Simulation summary

When the (112) surface of V3B4 (space group Immm) is calculated with DFT-r2SCAN, the WF is 4.7 eV.